Computed values

EuRu2GaAs in I4mm
functional: MACE-MPA-0 (machine-learned potential)
bulk modulus B: 94 GPa

CN₂Nb₂Zr in P3m1
functional: r2SCAN
average DOS within approximately ±0.2 eV of the Fermi level: 0.408 states/eV per atom

RbFeTiO4 in Imm2
functional: r2SCAN
total magnetic moment per atom: 0.00 μB/atom

BFeMo in P6̄2m, on the lattice of NbFeB
functional: revPBE
remark: doubtful
total magnetic moment per atom: 0.44 μB/atom